Relaxed structures from a DFT study of the etch step (*N)3Si(OH) + H2O(g) → (*N)2Si(OH)2 + *NH (H2O breaking the Si-N back bond, with a neighbouring group of the surface as the proton's relay) on amorphous Si3N4 with 4.3 NH2 and 4.3 NH per nm²

They can include metastable forms, forms that only their symmetry keeps from distorting, and reference structures, such as a clean host or a free molecule. Many lattices were held, and may come from another functional. Learned potentials proposed many of the starting structures, and made any amorphous part.

A slab (29 H, 45 N, 2 O and 31 Si atoms), relaxed in r2SCAN+rVV10 with the first 39 atoms held:
107
Lattice="10.7284 0 0 0.5929 10.8538 0 0 0 25" pbc="T T F"
H 2.188 4.547 6
H 5.754 2.33 6.18
H 10.494 4.261 6.169
H 3.997 7.335 6.398
H 6.981 8.052 6.418
H 3.483 2.948 6.589
H 6.258 10.457 6.727
H 5.228 4.859 6.786
Si 1.007 4.577 6.898
H 1.956 8.568 7.009
H 10.335 1.802 7.179
N 3.734 6.919 7.282
Si 5.192 1.868 7.478
N 3.711 2.662 7.536
N 8.811 6.255 7.483
H 2.967 10.382 7.474
N 5.474 0.144 7.553
H 8.732 0.884 7.606
H 11.187 8.916 7.608
N 0.959 6.191 7.706
Si 7.428 7.49 7.714
N 8.138 0.096 7.828
Si 4.791 5.75 7.882
Si 2.231 7.385 7.867
N 10.335 8.554 8.019
N 1.193 3.546 8.275
Si 10.277 6.88 8.401
N 3.258 10.443 8.433
Si 10.619 2.415 8.501
N 6.178 6.616 8.522
Si 6.697 0.455 8.707
N 6.376 2.136 8.839
Si 2.889 3.427 8.774
Si 9.291 9.658 8.783
Si 8.696 4.95 8.914
N 7.897 8.588 8.904
N 9.094 3.269 8.985
N 3.942 4.813 9.137
N 2.371 7.853 9.543
Si 2.263 0.794 9.616
N 0.54 1.138 9.561
Si 3.486 9.262 9.628
Si 7.496 3.029 9.842
N 9.804 5.959 9.788
N 7.274 4.741 9.893
N 3.084 2.256 9.989
N 4.978 8.626 10
Si 6.638 8.917 10.039
Si 6.424 6.201 10.217
N 7.097 10.531 10.342
N 9.638 10.523 10.315
Si 3.921 5.1 10.822
N 3.422 10.557 10.811
Si 10.521 0.264 10.89
Si 1.956 7.075 11.096
N 7.036 7.591 11.1
N 5.011 6.287 11.249
N 2.293 5.353 11.266
N 7.792 2.46 11.462
Si 10.03 5.746 11.453
Si 8.415 10.346 11.512
Si 3.658 2.448 11.613
N 4.627 3.797 11.6
Si 4.696 7.946 11.616
N 0.96 9.677 11.599
N 10.52 4.115 11.845
N 11.102 7.059 11.755
N 3.027 7.99 12.145
N 4.735 1.27 12.241
N 10.482 1.347 12.265
Si 9.427 2.762 12.283
Si 4.376 10.709 12.266
Si 1.46 4.261 12.366
Si 10.627 8.58 12.417
N 8.952 8.869 12.375
N 2.203 2.696 12.535
H 5.091 4.013 12.479
N 8.72 6.026 12.516
Si 7.914 7.513 12.547
Si 6.441 1.788 12.568
N 5.251 9.277 12.593
Si 2.136 9.367 12.83
N 7.375 0.393 12.899
Si 1.282 1.401 13.191
H 8.587 5.33 13.243
N 2.926 10.833 13.313
H 5.765 9.117 13.454
H 7.857 10.682 13.73
N 6.194 2.872 13.847
N 9.017 3.171 13.924
N 1.636 4.989 13.939
H 1.53 5.998 13.95
N 0.85 8.823 13.871
N 7.033 7.646 14.037
H 6.91 3.512 14.156
H 6.404 6.885 14.272
H 8.524 2.437 14.423
H 5.329 2.914 14.385
H 9.863 3.359 14.452
H 0.942 8.169 14.636
O 0.922 1.886 14.736
H 1.095 4.589 14.698
H 3.173 4.046 14.825
H 7.617 7.839 14.843
H 0.459 1.221 15.258
O 3.684 3.389 15.339
H 3.077 2.638 15.369

A slab (29 H, 45 N, 2 O and 31 Si atoms), relaxed in r2SCAN+rVV10 with the first 39 atoms held:
107
Lattice="10.7284 0 0 0.5929 10.8538 0 0 0 25" pbc="T T F"
H 2.188 4.547 6
H 5.754 2.33 6.18
H 10.494 4.261 6.169
H 3.997 7.335 6.398
H 6.981 8.052 6.418
H 3.483 2.948 6.589
H 6.258 10.457 6.727
H 5.228 4.859 6.786
Si 1.007 4.577 6.898
H 1.956 8.568 7.009
H 10.335 1.802 7.179
N 3.734 6.919 7.282
Si 5.192 1.868 7.478
N 3.711 2.662 7.536
N 8.811 6.255 7.483
H 2.967 10.382 7.474
N 5.474 0.144 7.553
H 8.732 0.884 7.606
H 11.187 8.916 7.608
N 0.959 6.191 7.706
Si 7.428 7.49 7.714
N 8.138 0.096 7.828
Si 4.791 5.75 7.882
Si 2.231 7.385 7.867
N 10.335 8.554 8.019
N 1.193 3.546 8.275
Si 10.277 6.88 8.401
N 3.258 10.443 8.433
Si 10.619 2.415 8.501
N 6.178 6.616 8.522
Si 6.697 0.455 8.707
N 6.376 2.136 8.839
Si 2.889 3.427 8.774
Si 9.291 9.658 8.783
Si 8.696 4.95 8.914
N 7.897 8.588 8.904
N 9.094 3.269 8.985
N 3.942 4.813 9.137
N 2.371 7.853 9.543
Si 2.253 0.793 9.623
N 0.537 1.137 9.556
Si 3.486 9.269 9.632
Si 7.486 3.032 9.838
N 9.797 5.967 9.787
N 7.278 4.748 9.901
N 3.094 2.249 9.978
N 4.978 8.624 9.999
Si 6.639 8.923 10.043
Si 6.422 6.205 10.216
N 7.106 10.535 10.344
N 9.656 10.51 10.32
Si 3.927 5.084 10.82
N 3.404 10.55 10.824
Si 10.523 0.302 10.925
Si 1.956 7.066 11.086
N 7.034 7.593 11.107
N 2.281 5.33 11.238
N 5.008 6.28 11.252
Si 10.009 5.77 11.447
N 7.745 2.472 11.461
Si 8.43 10.349 11.513
Si 3.608 2.428 11.63
N 4.593 3.78 11.621
Si 4.696 7.947 11.613
N 11.104 7.056 11.75
N 0.955 9.71 11.664
N 10.465 4.138 11.835
N 4.718 1.266 12.245
N 10.445 1.408 12.237
Si 1.418 4.134 12.184
N 3.025 7.963 12.151
Si 9.388 2.747 12.275
Si 4.343 10.712 12.299
Si 10.637 8.575 12.422
N 8.961 8.871 12.392
Si 6.415 1.769 12.545
N 2.143 2.636 12.504
H 5.08 3.981 12.493
N 8.745 6.06 12.56
Si 7.907 7.534 12.56
N 5.246 9.277 12.587
N 7.361 0.389 12.893
Si 2.159 9.362 12.858
H 8.473 5.299 13.174
N 2.951 10.814 13.38
Si 1.116 1.322 13.537
H 5.728 9.116 13.466
H 7.912 10.707 13.748
N 6.171 2.884 13.83
N 9.001 3.14 13.938
N 1.503 4.962 13.887
N 0.874 8.724 13.884
H 2.385 5.459 13.997
H 0.749 5.63 14.031
N 7.017 7.649 14.048
H 6.986 3.321 14.244
H 6.405 6.872 14.271
H 8.764 2.28 14.433
H 9.847 3.463 14.398
H 5.447 2.656 14.498
H 1.447 4.134 14.538
H 0.57 10.416 14.53
H 1.006 8.007 14.584
O 0.11 0.517 14.668
O 1.274 2.513 14.794
H 7.599 7.838 14.855
H 0.834 2.101 15.551

A slab (29 H, 45 N, 2 O and 31 Si atoms), relaxed in r2SCAN+rVV10 with the first 39 atoms held:
107
Lattice="10.7284 0 0 0.5929 10.8538 0 0 0 25" pbc="T T F"
H 2.188 4.547 6
H 5.754 2.33 6.18
H 10.494 4.261 6.169
H 3.997 7.335 6.398
H 6.981 8.052 6.418
H 3.483 2.948 6.589
H 6.258 10.457 6.727
H 5.228 4.859 6.786
Si 1.007 4.577 6.898
H 1.956 8.568 7.009
H 10.335 1.802 7.179
N 3.734 6.919 7.282
Si 5.192 1.868 7.478
N 3.711 2.662 7.536
N 8.811 6.255 7.483
H 2.967 10.382 7.474
N 5.474 0.144 7.553
H 8.732 0.884 7.606
H 11.187 8.916 7.608
N 0.959 6.191 7.706
Si 7.428 7.49 7.714
N 8.138 0.096 7.828
Si 4.791 5.75 7.882
Si 2.231 7.385 7.867
N 10.335 8.554 8.019
N 1.193 3.546 8.275
Si 10.277 6.88 8.401
N 3.258 10.443 8.433
Si 10.619 2.415 8.501
N 6.178 6.616 8.522
Si 6.697 0.455 8.707
N 6.376 2.136 8.839
Si 2.889 3.427 8.774
Si 9.291 9.658 8.783
Si 8.696 4.95 8.914
N 7.897 8.588 8.904
N 9.094 3.269 8.985
N 3.942 4.813 9.137
N 2.371 7.853 9.543
Si 2.253 0.793 9.623
N 0.537 1.137 9.557
Si 3.486 9.269 9.632
Si 7.486 3.032 9.838
N 9.798 5.967 9.788
N 7.278 4.748 9.899
N 3.094 2.249 9.977
N 4.978 8.625 9.998
Si 6.638 8.924 10.043
Si 6.423 6.206 10.216
N 7.106 10.535 10.343
N 9.656 10.51 10.319
Si 3.927 5.085 10.819
N 3.403 10.55 10.825
Si 10.522 0.302 10.926
Si 1.954 7.066 11.086
N 7.035 7.594 11.106
N 2.28 5.33 11.235
N 5.009 6.281 11.252
Si 10.008 5.77 11.449
N 7.746 2.473 11.462
Si 8.43 10.349 11.513
Si 3.609 2.428 11.629
N 4.592 3.781 11.621
Si 4.696 7.947 11.613
N 0.954 9.71 11.666
N 10.468 4.14 11.844
N 11.104 7.055 11.754
N 4.718 1.266 12.245
N 10.444 1.409 12.238
Si 1.422 4.133 12.184
N 3.025 7.964 12.151
Si 9.388 2.749 12.278
Si 4.343 10.713 12.298
Si 10.636 8.575 12.426
N 8.96 8.871 12.394
Si 6.416 1.77 12.545
N 2.145 2.633 12.503
H 5.082 3.98 12.491
N 8.735 6.055 12.553
Si 7.906 7.533 12.561
N 5.246 9.278 12.585
N 7.362 0.39 12.894
Si 2.16 9.363 12.857
H 8.485 5.302 13.184
N 2.951 10.814 13.379
Si 1.115 1.321 13.535
H 5.722 9.113 13.467
H 7.906 10.707 13.747
N 6.168 2.886 13.829
N 8.999 3.144 13.94
N 1.537 4.959 13.885
N 0.876 8.724 13.886
H 2.443 5.413 13.989
H 0.817 5.665 14.028
N 7.015 7.649 14.047
H 6.98 3.33 14.242
H 6.424 6.863 14.291
H 8.753 2.289 14.44
H 9.844 3.469 14.401
H 5.442 2.663 14.495
H 1.451 4.138 14.54
H 0.582 10.411 14.539
H 1.01 8.007 14.585
O 0.112 0.515 14.669
O 1.267 2.515 14.79
H 7.58 7.891 14.852
H 0.827 2.101 15.545

A slab (29 H, 45 N, 2 O and 31 Si atoms), relaxed in r2SCAN+rVV10 with the first 39 atoms held:
107
Lattice="10.7284 0 0 0.5929 10.8538 0 0 0 25" pbc="T T F"
H 2.188 4.547 6
H 5.754 2.33 6.18
H 10.494 4.261 6.169
H 3.997 7.335 6.398
H 6.981 8.052 6.418
H 3.483 2.948 6.589
H 6.258 10.457 6.727
H 5.228 4.859 6.786
Si 1.007 4.577 6.898
H 1.956 8.568 7.009
H 10.335 1.802 7.179
N 3.734 6.919 7.282
Si 5.192 1.868 7.478
N 3.711 2.662 7.536
N 8.811 6.255 7.483
H 2.967 10.382 7.474
N 5.474 0.144 7.553
H 8.732 0.884 7.606
H 11.187 8.916 7.608
N 0.959 6.191 7.706
Si 7.428 7.49 7.714
N 8.138 0.096 7.828
Si 4.791 5.75 7.882
Si 2.231 7.385 7.867
N 10.335 8.554 8.019
N 1.193 3.546 8.275
Si 10.277 6.88 8.401
N 3.258 10.443 8.433
Si 10.619 2.415 8.501
N 6.178 6.616 8.522
Si 6.697 0.455 8.707
N 6.376 2.136 8.839
Si 2.889 3.427 8.774
Si 9.291 9.658 8.783
Si 8.696 4.95 8.914
N 7.897 8.588 8.904
N 9.094 3.269 8.985
N 3.942 4.813 9.137
N 2.371 7.853 9.543
Si 2.24 0.789 9.634
N 0.525 1.135 9.578
Si 3.478 9.268 9.643
Si 7.494 3.031 9.849
N 9.8 5.945 9.774
N 7.279 4.745 9.891
N 3.057 2.258 9.999
N 4.977 8.639 10.004
Si 6.636 8.931 10.036
Si 6.433 6.202 10.215
N 7.12 10.536 10.349
N 9.672 10.479 10.323
Si 3.97 5.07 10.82
N 3.373 10.556 10.845
Si 10.537 0.255 10.933
Si 1.984 7.031 11.062
N 7.014 7.611 11.114
N 2.34 5.327 11.262
N 5.031 6.276 11.256
Si 10.041 5.717 11.428
N 7.793 2.453 11.465
N 4.786 3.749 11.479
Si 8.446 10.305 11.515
Si 3.733 2.45 11.569
Si 4.73 7.943 11.619
N 0.389 7.028 11.661
N 0.945 9.678 11.718
N 10.546 4.095 11.821
N 3.049 7.928 12.124
N 4.714 1.243 12.28
N 10.467 1.341 12.294
Si 9.453 2.757 12.29
Si 4.276 10.712 12.342
H 5.217 3.965 12.378
Si 1.474 4.284 12.373
Si 10.637 8.492 12.4
N 8.974 8.829 12.384
Si 6.456 1.733 12.549
N 8.726 6.004 12.486
Si 7.92 7.492 12.546
N 2.376 2.813 12.567
N 5.192 9.284 12.627
N 7.379 0.342 12.891
Si 2.151 9.221 12.875
H 8.597 5.325 13.227
H 5.797 9.169 13.433
N 2.843 10.717 13.434
H 2.635 2.765 13.549
Si 0.782 0.897 13.682
N 6.22 2.85 13.827
H 8.045 10.724 13.779
N 9.054 3.174 13.938
N 1.464 5.092 13.915
N 0.882 8.51 13.877
H 2.24 5.733 14.034
N 7.036 7.617 14.029
H 7.029 3.34 14.192
H 6.377 6.879 14.248
H 1.022 7.615 14.334
H 9.86 3.604 14.38
H 8.808 2.363 14.5
H 5.523 2.634 14.525
O 10.543 0.097 14.746
O 1.111 2.192 14.697
H 1.418 4.469 14.713
H 11.176 9.962 14.666
H 7.609 7.796 14.845
H 0.787 1.902 15.559

A slab (29 H, 45 N, 2 O and 31 Si atoms), relaxed in r2SCAN+rVV10 with the first 39 atoms held:
107
Lattice="10.7284 0 0 0.5929 10.8538 0 0 0 25" pbc="T T F"
H 2.188 4.547 6
H 5.754 2.33 6.18
H 10.494 4.261 6.169
H 3.997 7.335 6.398
H 6.981 8.052 6.418
H 3.483 2.948 6.589
H 6.258 10.457 6.727
H 5.228 4.859 6.786
Si 1.007 4.577 6.898
H 1.956 8.568 7.009
H 10.335 1.802 7.179
N 3.734 6.919 7.282
Si 5.192 1.868 7.478
N 3.711 2.662 7.536
N 8.811 6.255 7.483
H 2.967 10.382 7.474
N 5.474 0.144 7.553
H 8.732 0.884 7.606
H 11.187 8.916 7.608
N 0.959 6.191 7.706
Si 7.428 7.49 7.714
N 8.138 0.096 7.828
Si 4.791 5.75 7.882
Si 2.231 7.385 7.867
N 10.335 8.554 8.019
N 1.193 3.546 8.275
Si 10.277 6.88 8.401
N 3.258 10.443 8.433
Si 10.619 2.415 8.501
N 6.178 6.616 8.522
Si 6.697 0.455 8.707
N 6.376 2.136 8.839
Si 2.889 3.427 8.774
Si 9.291 9.658 8.783
Si 8.696 4.95 8.914
N 7.897 8.588 8.904
N 9.094 3.269 8.985
N 3.942 4.813 9.137
N 2.371 7.853 9.543
Si 2.261 0.792 9.619
N 0.538 1.136 9.558
Si 3.489 9.26 9.627
Si 7.496 3.032 9.841
N 9.8 5.962 9.786
N 7.271 4.743 9.885
N 3.078 2.258 9.995
N 4.978 8.619 10
Si 6.637 8.916 10.04
Si 6.426 6.201 10.218
N 7.097 10.532 10.348
N 9.639 10.511 10.312
Si 3.928 5.09 10.825
N 3.424 10.552 10.812
Si 10.515 0.27 10.888
Si 1.968 7.058 11.091
N 7.036 7.593 11.104
N 2.302 5.341 11.271
N 5.015 6.281 11.252
Si 10.035 5.733 11.445
N 7.79 2.476 11.463
Si 8.418 10.32 11.512
Si 3.655 2.447 11.62
N 4.638 3.787 11.6
Si 4.703 7.941 11.621
N 0.961 9.681 11.598
N 0.387 7.042 11.746
N 10.532 4.108 11.817
N 3.026 7.98 12.148
N 4.739 1.267 12.24
N 10.476 1.344 12.262
Si 9.44 2.771 12.279
Si 4.377 10.705 12.271
Si 1.46 4.26 12.389
Si 10.639 8.559 12.379
N 8.974 8.852 12.363
Si 6.454 1.764 12.544
H 5.104 4.001 12.48
N 8.709 6.004 12.493
Si 7.929 7.503 12.545
N 2.217 2.695 12.567
N 5.238 9.27 12.601
Si 2.145 9.369 12.813
N 7.326 0.335 12.883
Si 1.276 1.407 13.226
H 8.625 5.347 13.262
N 2.924 10.829 13.313
H 5.829 9.14 13.416
H 7.668 0.055 13.793
N 6.226 2.872 13.827
N 9.053 3.191 13.927
N 0.846 8.798 13.87
N 1.472 4.98 13.964
H 1.922 5.883 14.037
N 7.078 7.651 14.042
H 7.028 3.375 14.187
H 9.875 3.599 14.366
H 6.549 6.856 14.379
H 8.794 2.389 14.496
H 5.507 2.682 14.51
H 0.979 8.021 14.509
O 0.848 1.84 14.743
H 1.767 4.374 14.718
H 7.61 8.055 14.802
H 10.676 10.078 14.799
H 0.138 1.267 15.098
O 10.179 10.787 15.301
H 10.16 10.474 16.21

A slab (29 H, 45 N, 2 O and 31 Si atoms), relaxed in r2SCAN+rVV10 with the first 39 atoms held:
107
Lattice="10.7284 0 0 0.5929 10.8538 0 0 0 25" pbc="T T F"
H 2.188 4.547 6
H 5.754 2.33 6.18
H 10.494 4.261 6.169
H 3.997 7.335 6.398
H 6.981 8.052 6.418
H 3.483 2.948 6.589
H 6.258 10.457 6.727
H 5.228 4.859 6.786
Si 1.007 4.577 6.898
H 1.956 8.568 7.009
H 10.335 1.802 7.179
N 3.734 6.919 7.282
Si 5.192 1.868 7.478
N 3.711 2.662 7.536
N 8.811 6.255 7.483
H 2.967 10.382 7.474
N 5.474 0.144 7.553
H 8.732 0.884 7.606
H 11.187 8.916 7.608
N 0.959 6.191 7.706
Si 7.428 7.49 7.714
N 8.138 0.096 7.828
Si 4.791 5.75 7.882
Si 2.231 7.385 7.867
N 10.335 8.554 8.019
N 1.193 3.546 8.275
Si 10.277 6.88 8.401
N 3.258 10.443 8.433
Si 10.619 2.415 8.501
N 6.178 6.616 8.522
Si 6.697 0.455 8.707
N 6.376 2.136 8.839
Si 2.889 3.427 8.774
Si 9.291 9.658 8.783
Si 8.696 4.95 8.914
N 7.897 8.588 8.904
N 9.094 3.269 8.985
N 3.942 4.813 9.137
N 2.371 7.853 9.543
Si 2.262 0.792 9.618
N 0.539 1.135 9.557
Si 3.489 9.258 9.629
Si 7.496 3.033 9.841
N 9.794 5.972 9.783
N 7.272 4.744 9.885
N 3.071 2.262 10.002
N 4.98 8.62 9.997
Si 6.637 8.918 10.039
Si 6.426 6.202 10.218
N 7.097 10.532 10.348
N 9.64 10.516 10.31
Si 3.93 5.085 10.826
N 3.426 10.555 10.812
Si 10.516 0.267 10.885
Si 1.978 7.049 11.096
N 7.026 7.597 11.114
N 5.015 6.277 11.248
N 2.304 5.327 11.273
Si 10.028 5.741 11.435
N 7.794 2.485 11.465
Si 8.419 10.318 11.513
Si 3.657 2.445 11.625
N 4.639 3.784 11.605
Si 4.716 7.938 11.62
N 0.968 9.685 11.602
N 10.522 4.113 11.786
N 0.395 7.032 11.755
N 3.037 7.984 12.138
N 4.744 1.267 12.241
N 10.477 1.358 12.254
Si 9.435 2.783 12.271
N 8.987 8.846 12.342
Si 4.387 10.703 12.265
Si 1.436 4.245 12.378
Si 10.651 8.557 12.385
Si 6.463 1.754 12.543
H 5.116 3.993 12.481
N 8.711 6.007 12.493
N 2.219 2.696 12.591
Si 7.935 7.511 12.551
N 5.238 9.269 12.605
Si 2.153 9.36 12.819
N 7.312 0.315 12.888
Si 1.262 1.381 13.203
H 8.617 5.338 13.251
N 2.936 10.831 13.313
H 5.863 9.158 13.395
H 7.808 0.146 13.766
N 6.245 2.877 13.819
N 9.093 3.218 13.92
N 0.861 8.789 13.863
N 1.329 4.868 13.989
H 1.069 5.844 14.066
N 7.115 7.681 14.056
H 7.053 3.389 14.153
H 9.933 3.611 14.345
H 8.79 2.45 14.512
H 6.619 6.9 14.462
H 5.591 2.639 14.551
H 2.12 4.68 14.591
H 0.996 8.068 14.561
O 0.744 1.648 14.754
H 7.595 8.212 14.771
H 10.339 10.019 14.774
H 9.842 0.604 15.18
O 9.797 10.726 15.183
H 1.413 1.394 15.399

A slab (29 H, 45 N, 2 O and 31 Si atoms), relaxed in r2SCAN+rVV10 with the first 39 atoms held:
107
Lattice="10.7284 0 0 0.5929 10.8538 0 0 0 25" pbc="T T F"
H 2.188 4.547 6
H 5.754 2.33 6.18
H 10.494 4.261 6.169
H 3.997 7.335 6.398
H 6.981 8.052 6.418
H 3.483 2.948 6.589
H 6.258 10.457 6.727
H 5.228 4.859 6.786
Si 1.007 4.577 6.898
H 1.956 8.568 7.009
H 10.335 1.802 7.179
N 3.734 6.919 7.282
Si 5.192 1.868 7.478
N 3.711 2.662 7.536
N 8.811 6.255 7.483
H 2.967 10.382 7.474
N 5.474 0.144 7.553
H 8.732 0.884 7.606
H 11.187 8.916 7.608
N 0.959 6.191 7.706
Si 7.428 7.49 7.714
N 8.138 0.096 7.828
Si 4.791 5.75 7.882
Si 2.231 7.385 7.867
N 10.335 8.554 8.019
N 1.193 3.546 8.275
Si 10.277 6.88 8.401
N 3.258 10.443 8.433
Si 10.619 2.415 8.501
N 6.178 6.616 8.522
Si 6.697 0.455 8.707
N 6.376 2.136 8.839
Si 2.889 3.427 8.774
Si 9.291 9.658 8.783
Si 8.696 4.95 8.914
N 7.897 8.588 8.904
N 9.094 3.269 8.985
N 3.942 4.813 9.137
N 2.371 7.853 9.543
Si 2.263 0.794 9.617
N 0.541 1.136 9.559
Si 3.486 9.26 9.627
Si 7.498 3.028 9.843
N 9.797 5.97 9.784
N 7.274 4.74 9.892
N 3.076 2.262 10
N 4.98 8.625 9.997
Si 6.639 8.917 10.039
Si 6.424 6.198 10.216
N 7.099 10.531 10.343
N 9.641 10.525 10.315
Si 3.919 5.095 10.824
N 3.428 10.557 10.808
Si 10.524 0.266 10.892
Si 1.963 7.062 11.1
N 7.034 7.589 11.099
N 5.011 6.283 11.247
N 2.293 5.339 11.267
Si 10.031 5.745 11.441
N 7.795 2.461 11.466
Si 8.42 10.342 11.51
Si 3.658 2.451 11.624
N 4.635 3.794 11.601
Si 4.702 7.943 11.612
N 0.962 9.676 11.598
N 10.519 4.114 11.796
N 11.109 7.049 11.762
N 3.033 7.987 12.141
N 4.741 1.27 12.243
N 10.494 1.354 12.266
Si 9.44 2.774 12.282
Si 4.384 10.706 12.261
Si 1.436 4.258 12.385
Si 10.634 8.575 12.416
N 8.958 8.863 12.369
H 5.099 4.016 12.479
N 8.725 6.022 12.509
Si 7.92 7.508 12.541
Si 6.452 1.782 12.564
N 2.221 2.708 12.581
N 5.26 9.274 12.587
Si 2.143 9.361 12.822
N 7.386 0.389 12.9
Si 1.289 1.392 13.201
H 8.588 5.325 13.235
N 2.937 10.824 13.307
H 5.765 9.11 13.454
H 7.874 10.679 13.731
N 6.204 2.866 13.85
N 9.072 3.218 13.921
N 0.858 8.819 13.871
N 1.36 4.884 13.991
N 7.039 7.634 14.034
H 1.117 5.864 14.07
H 6.955 3.442 14.202
H 6.435 6.854 14.271
H 5.369 2.831 14.423
H 9.913 3.587 14.366
H 8.73 2.455 14.496
H 2.156 4.672 14.583
H 0.967 8.138 14.611
O 0.939 1.775 14.778
H 7.622 7.84 14.837
H 0.645 1.006 15.279
H 2.688 2.585 15.276
O 3.498 3.063 15.528
H 3.559 2.944 16.48

A slab (29 H, 45 N, 2 O and 31 Si atoms), relaxed in r2SCAN+rVV10 with the first 39 atoms held:
107
Lattice="10.7284 0 0 0.5929 10.8538 0 0 0 25" pbc="T T F"
H 2.188 4.547 6
H 5.754 2.33 6.18
H 10.494 4.261 6.169
H 3.997 7.335 6.398
H 6.981 8.052 6.418
H 3.483 2.948 6.589
H 6.258 10.457 6.727
H 5.228 4.859 6.786
Si 1.007 4.577 6.898
H 1.956 8.568 7.009
H 10.335 1.802 7.179
N 3.734 6.919 7.282
Si 5.192 1.868 7.478
N 3.711 2.662 7.536
N 8.811 6.255 7.483
H 2.967 10.382 7.474
N 5.474 0.144 7.553
H 8.732 0.884 7.606
H 11.187 8.916 7.608
N 0.959 6.191 7.706
Si 7.428 7.49 7.714
N 8.138 0.096 7.828
Si 4.791 5.75 7.882
Si 2.231 7.385 7.867
N 10.335 8.554 8.019
N 1.193 3.546 8.275
Si 10.277 6.88 8.401
N 3.258 10.443 8.433
Si 10.619 2.415 8.501
N 6.178 6.616 8.522
Si 6.697 0.455 8.707
N 6.376 2.136 8.839
Si 2.889 3.427 8.774
Si 9.291 9.658 8.783
Si 8.696 4.95 8.914
N 7.897 8.588 8.904
N 9.094 3.269 8.985
N 3.942 4.813 9.137
N 2.371 7.853 9.543
Si 2.254 0.783 9.636
N 0.538 1.14 9.561
Si 3.503 9.253 9.623
Si 7.463 3.051 9.828
N 9.808 5.976 9.79
N 7.273 4.753 9.867
N 3.051 2.265 10.005
N 5.002 8.619 9.983
Si 6.665 8.912 10.055
Si 6.443 6.206 10.208
N 9.661 10.435 10.302
N 7.118 10.534 10.345
Si 3.926 5.089 10.832
N 3.448 10.545 10.829
Si 10.485 0.303 10.873
Si 1.993 7.065 11.133
N 7.105 7.565 11.081
N 5.031 6.278 11.242
N 2.31 5.325 11.347
Si 10.075 5.791 11.447
N 7.683 2.573 11.468
Si 8.443 10.343 11.521
Si 3.677 2.435 11.6
N 4.654 3.782 11.579
Si 4.72 7.931 11.591
N 1 9.823 11.716
N 10.526 4.142 11.8
N 0.408 7.121 11.774
N 10.14 1.414 12.107
N 3.067 8.02 12.146
N 4.793 1.267 12.175
Si 9.317 2.891 12.241
Si 4.529 10.657 12.203
Si 1.429 4.161 12.43
N 8.993 8.889 12.434
Si 6.451 1.812 12.549
H 5.101 3.996 12.469
N 8.776 6.042 12.53
Si 10.69 8.646 12.469
N 5.425 9.231 12.491
Si 7.954 7.519 12.551
N 2.288 2.631 12.651
N 7.383 0.419 12.881
Si 2.241 9.44 12.855
H 10.369 1.073 13.032
H 8.65 5.355 13.266
H 5.766 9.05 13.433
N 3.274 10.709 13.442
H 7.909 10.739 13.735
Si 2.215 1.453 13.936
N 6.155 2.848 13.875
N 9.037 3.267 13.914
N 0.953 8.884 13.922
N 7.052 7.603 14.04
N 1.288 4.714 14.062
H 0.853 5.617 14.205
H 6.872 3.431 14.279
H 9.915 3.554 14.348
H 6.484 6.791 14.261
H 8.653 2.508 14.468
H 5.338 2.694 14.454
H 2.11 4.628 14.649
H 1.099 8.158 14.614
O 0.761 1.28 14.694
H 0.506 0.349 14.793
H 7.625 7.82 14.847
O 3.293 2.046 15.045
H 3.337 1.53 15.856

A slab (29 H, 45 N, 2 O and 31 Si atoms), relaxed in r2SCAN+rVV10 with the first 39 atoms held:
107
Lattice="10.7284 0 0 0.5929 10.8538 0 0 0 25" pbc="T T F"
H 2.188 4.547 6
H 5.754 2.33 6.18
H 10.494 4.261 6.169
H 3.997 7.335 6.398
H 6.981 8.052 6.418
H 3.483 2.948 6.589
H 6.258 10.457 6.727
H 5.228 4.859 6.786
Si 1.007 4.577 6.898
H 1.956 8.568 7.009
H 10.335 1.802 7.179
N 3.734 6.919 7.282
Si 5.192 1.868 7.478
N 3.711 2.662 7.536
N 8.811 6.255 7.483
H 2.967 10.382 7.474
N 5.474 0.144 7.553
H 8.732 0.884 7.606
H 11.187 8.916 7.608
N 0.959 6.191 7.706
Si 7.428 7.49 7.714
N 8.138 0.096 7.828
Si 4.791 5.75 7.882
Si 2.231 7.385 7.867
N 10.335 8.554 8.019
N 1.193 3.546 8.275
Si 10.277 6.88 8.401
N 3.258 10.443 8.433
Si 10.619 2.415 8.501
N 6.178 6.616 8.522
Si 6.697 0.455 8.707
N 6.376 2.136 8.839
Si 2.889 3.427 8.774
Si 9.291 9.658 8.783
Si 8.696 4.95 8.914
N 7.897 8.588 8.904
N 9.094 3.269 8.985
N 3.942 4.813 9.137
N 2.371 7.853 9.543
Si 2.254 0.782 9.636
N 0.538 1.142 9.565
Si 3.503 9.253 9.623
Si 7.462 3.053 9.826
N 9.806 5.977 9.788
N 7.272 4.753 9.865
N 3.058 2.263 10
N 5.002 8.619 9.985
Si 6.664 8.912 10.056
Si 6.444 6.208 10.209
N 9.66 10.436 10.303
N 7.118 10.535 10.346
Si 3.928 5.089 10.833
N 3.449 10.546 10.826
Si 10.484 0.302 10.878
Si 1.992 7.067 11.135
N 7.108 7.565 11.08
N 5.031 6.279 11.243
N 2.312 5.327 11.347
Si 10.073 5.791 11.444
N 7.674 2.583 11.473
Si 8.442 10.338 11.522
Si 3.671 2.434 11.596
N 4.659 3.781 11.594
Si 4.717 7.931 11.593
N 0.999 9.822 11.719
N 10.525 4.142 11.792
N 0.406 7.119 11.773
N 10.122 1.407 12.115
N 3.065 8.023 12.148
N 4.786 1.266 12.176
Si 9.32 2.894 12.246
Si 4.52 10.654 12.207
Si 1.429 4.163 12.425
N 8.992 8.889 12.437
Si 6.446 1.806 12.534
H 5.031 4.015 12.512
N 8.767 6.035 12.52
Si 10.69 8.644 12.474
N 5.425 9.231 12.492
N 2.283 2.634 12.641
Si 7.952 7.517 12.553
N 7.366 0.411 12.881
Si 2.235 9.443 12.867
H 10.423 1.1 13.033
H 8.683 5.378 13.289
H 5.743 9.045 13.441
N 3.269 10.714 13.441
H 7.91 10.73 13.735
N 6.182 2.841 13.91
N 9.06 3.281 13.921
N 0.951 8.873 13.925
Si 2.248 1.465 13.956
N 7.057 7.594 14.042
H 6.974 3.442 14.127
N 1.273 4.726 14.052
H 0.864 5.643 14.185
H 9.939 3.608 14.326
H 6.535 6.766 14.303
H 8.737 2.506 14.491
H 1.096 8.154 14.622
O 0.787 1.334 14.698
H 3.981 2.61 14.689
H 2.059 4.605 14.679
H 5.938 2.325 14.751
H 7.597 7.905 14.841
H 0.558 0.417 14.91
O 3.321 2.019 15.071
